Calculated properties

formula; space group; method; result
PdTiF8; C2; HSE06; "theoretical Eg^dir 3.65 eV; theoretical band gap including spin-orbit coupling 3.52 eV"
Sc2ZrIrPt2Sb3; Imm2; the study of doping limits (r²SCAN, against HSE06's band edges); "p-type doping limit relative to the valence band maximum -0.52 eV; n-type doping limit below the CBM 0.22 eV"